Calculated properties

formula	symmetry	system	functional	remark	result
TlFeBr4	Pnna	-	SevenNet-0 (machine-learned potential)	not the ground state	formation energy from the elements -0.80 eV per atom
NiPt2AgCu4	Pmm2	-	hybrid DFT (HSE06)	-	formation energy from the elements -0.03 eV per atom
TaSmNaKO5 (100) surface	P4/nmm	film thickness 11.3 Å	DFT (PBEsol)	-	average nearest-neighbor distance 2.080 Å; minimum distance between any two atoms 1.829 Å
Ag2SrGeS3Se	P1	-	DSH+SOC	-	computed largest Eg near the Fermi energy 1.724 eV; computed electronic gap between occupied and empty levels 1.724 eV
silver thioarsenate (100) surface	Pmn21	film thickness 15.5 Å	DFT (r2SCAN)	-	ionisation energy 5.93 eV
Ni4Ti4Ge3Si	Pm	Zn dopant on a Ni site (site 1 of 4), sublattice concentration 1/8	vdW-DF2	-	density of states within about 0.4 eV of the Fermi energy 0.607 states/eV per atom
GaPdO2 (11-20) surface	R-3m	film thickness 8.8 Å	vdW-DF3-opt2	-	density of states within about 0.2 eV of the Fermi energy 0.285 states/eV per atom
Ni9MoTi2	P4/mmm	neutral Ni vacancy defect (site 1 of 4), 48-atom host supercell, chemical potentials taken from the elemental phases	DFT (r2SCAN)	-	E_f 1.46 eV